Simulation summary

AlGa₄In₃As₈ (Pm), -1% biaxial strain in the (010) plane by GW (G0W0@r2SCAN) → computed smallest direct gap 0.862 eV